{"compound": "silver (Ag)", "space_group": "Fm-3m", "system": "H bound to a monovacancy, H coordinated by 5 Ag", "method": "r2SCAN", "nearest H–Ag separation [Å]": 2.05, "distance from H to the nearest ideal Ag lattice site (vacant) [Å]": 2.02}